* rhombohedral ZnCuPt2Sc4 (R-3m): r²SCAN reflectivity (450 nm) 25 %, reflectivity (550 nm) 30 %, reflectivity (633 nm) 49 %, reflectivity (650 nm) 53 %
* monoclinic PuCuBaTe4 (P21/m): r2SCAN+rVV10 EF-referenced center of mass of the occupied Pu 5f partial DOS -1.10 eV, number of electrons in occupied 5s states per Te atom 1.8, EF-referenced center of mass of the occupied Te 5s partial DOS -10.82 eV, number of electrons in occupied 5p states per Te atom 4.6, EF-referenced center of mass of the occupied Te 5p partial DOS -2.38 eV
* hexagonal In6Ba2Ge3 (P-62m): r²SCAN unscreened Drude plasma frequency ħω_p 3.58 eV, lowest plasmon energy ħω_pl 11.09 eV, localised surface plasmon Q factor (−ε1/ε2) for 633 nm light 0.23, solar absorptance of an opaque sample 37 %, fraction of daylight transmitted by a 10-nm-thick film 17 %, spectral extent of optical hyperbolicity 0.00 eV
* tetragonal In2YCa (P4/mmm): r²SCAN first-neighbor distance r(Y–In) 3.26 Å, first-neighbor distance r(Ca–In) 3.31 Å